Computed values

When Ca2Pd3Zn (#166) is calculated with r2SCAN+SOC, the energy of formation is -0.7 eV per atom.